Calculated properties

1. LaO$_{2}$ (lanthanum oxide) (space group C2/m, No. 12): DFT-PBEsol total energy with respect to the Immm structure -76.28 meV per atom